First-principles data

Crystal	Space group	Method	Remark	Result
Tl2Ga2Se3Te	R3m	rVV10	without LO-TO splitting	top zone-centre optical mode 259 cm⁻¹
Y2Mn2FeCoGe4	C222, no. 21	PBEsol+SOC	doubtful: the result may owe much to the strain of another method's geometry	net spin moment 0.65 μB per atom